Simulation summary

Formula & Symmetry & Functional & Remark & Enthalpy of mixing ΔH$_{mix}$ from the P-3m1 end members CaCu$_{2}$S$_{2}$ and CaCu$_{2}$Se$_{2}$ [meV atom⁻¹] \\
\hline
Ca2Cu4SeS3 & Cm & PBEsol+U & doubtful: it includes the strain energy of another functional's geometry & 6.001 \\
CaCu2SeS & C2/m & PBEsol+U & doubtful: it includes the strain energy of another functional's geometry & 4.959 \\